[HSE] ordered YSi1.5Ge1.5 (space group Amm2, no. 38), 1:1 superlattice: DOS within ~0.4 eV of E_F = 0.273 states/eV per atom
[PET-OMat-S (machine-learned potential)] GdCu2 (space group Imma): ΔH_f = -0.3 eV per atom